First-principles data

(0001) face of beta-Si₃N₄ carrying 6.0 NH₂ and 6.0 NH groups per square nanometer, etch step (*N)2(*NH)Si(SH) + HCl(g) → (*N)2(*NH)SiCl + H2S(g) (HCl replacing SH), 1.50 nm² supercell / transition-state theory on HSE06-D3(BJ)//r²SCAN+rVV10 (remark: r2SCAN+rVV10 missed its lab check on barriers; a higher saddle may lie on the way; a lower path may exist; the saddle may be that of another motion) / log10 of the rate of crossing the barrier in s⁻¹ (from the gas at 1 Torr, per free site, 250 °C): -9.6 / log10 of the rate of crossing the barrier in s⁻¹ (from the gas at 1 Torr, per free site, 600 °C): -4.3
Ga-Zn-O in the amorphous phase (Ga:Zn at. ratio 5:1), H atom (of a hydroxyl; nearest O at 0.971 and 2.24 Å; its O has Ga at 2.06 Å (which has 6 O), Zn at 2.07 Å (4 O), Ga at 2.25 Å (5 O)) at interstitial H (charge +1; as a hydroxyl; nearest metals Ga at 2.3 Å, Zn at 2.3 Å, Ga at 2.6 Å, Ga at 2.7 Å and Ga at 2.8 Å) / LAK on r²SCAN geometries (remark: such values missed their lab check, which had only other elements; a learned potential made the glass; includes a lasting rearrangement of the glass) / quadrupole coupling C_Q of ²H: 0.285 MHz / field-gradient asymmetry η: 0.03